First-principles data

| crystal | case | functional | shortest bond from adsorbate Cl to surface Ti [Å] |
|---|---|---|---|
| Cl adatom on clean TiN(100) | 0.86/nm² coverage | RPBE | 2.39 |